DFT results

- [GeCl(OH)3] in water, tetrahedral, spin multiplicity 1: ωB97M-V/SMD//B3LYP-D4 with no outer waters Wiberg bond index (WBI) between Ge and Cl 0.87, smallest Wiberg bond order among the Ge–OH bonds 0.78, maximum Ge–OH Wiberg bond index 0.79